Computed values

[PBEsol] Cs4Li3AgTi2Te8 (space group C2), +2% biaxial strain in the (001) plane: hole eff. mass (directional harmonic avg.) = 0.701 m₀, total energy per atom referenced to zero strain = 2.298 meV per atom, average in-plane stress (σ_xx + σ_yy)/2 (tensile > 0) = 0.549 GPa
[HSE06] Cs2PtC6N6 (space group P-31m) (remark: doubtful): hole eff. mass (directional harmonic avg.) = 5.367 m₀
[r2SCAN] corundum-type Mg4Ta2O9 (space group P-3c1), +0.75% biaxial strain parallel to (0001) (remark: doubtful): hole eff. mass (directional harmonic avg.) = 2.785 m₀
[HSE06] KLi2LaCl6 (space group R3) (remark: doubtful): hole eff. mass (directional harmonic avg.) = 3.655 m₀
[PBEsol] Hg3HfSe2Br6 (space group P21/c), +1.12% shear strain between [100] and [010]: hole eff. mass (directional harmonic avg.) = 1.178 m₀, total energy per atom referenced to zero strain = 0.063 meV per atom, shear stress = 0.138 GPa
[AK13] InGa2Al3As6 (space group P3m1): hole eff. mass (directional harmonic avg.) = 0.370 m₀
[r2SCAN] thorium nitride fluoride (space group R-3m): hole eff. mass (directional harmonic avg.) = 1.092 m₀, Voigt–Reuss–Hill shear modulus = 66.92 GPa, Hill Young's modulus E_H = 174.3 GPa, C11 = 248.0 GPa, C12 = 114.8 GPa
[vdW-DF-C09] C18H14N2S4 (space group P21/c), +0.5% biaxial strain in the (100) plane (remark: doubtful): hole eff. mass (directional harmonic avg.) = 5.198 m₀
[vdW-DF3-opt1] Sn6H16O4P2 (space group P-1): hole eff. mass (directional harmonic avg.) = 1.428 m₀
[r2SCAN] CaHfN2 (space group Pmmn): hole eff. mass (directional harmonic avg.) = 0.641 m₀
[PBEsol] BaCaPBr (space group R-3m) (remark: doubtful): hole eff. mass (directional harmonic avg.) = 5.096 m₀
[r2SCAN] yttrium sesquisulfide (space group Fddd), +2% biaxial strain parallel to (001): hole eff. mass (directional harmonic avg.) = 0.617 m₀, total energy per atom referenced to zero strain = 6.395 meV per atom, average in-plane stress (σ_xx + σ_yy)/2 (tensile > 0) = 1.982 GPa
[LDA] Mo2O2ICl7 (space group P1), pressure: 1 GPa (remark: doubtful): hole eff. mass (directional harmonic avg.) = 2.641 m₀
[r2SCAN] Ga4Al3P6As (space group R3m), cell parameters taken from In4Al3P6As: hole eff. mass (directional harmonic avg.) = 0.264 m₀
[BEEF-vdW] C13H17F2N5O2Pt (space group P-1) (remark: doubtful): hole eff. mass (directional harmonic avg.) = 1.036 m₀
[TASK] Al6AsN5 (space group P31m) (remark: doubtful): hole eff. mass (directional harmonic avg.) = 1.740 m₀